According to r2SCAN+rVV10, the AlGaAs<sub>2</sub>(001) [zincblende (100)]/titanium disulfide (0001) interface has a work of separation of 0.37 J/m², a shortest distance across of 2.41 Å and an interface dipole of -0.76 eV.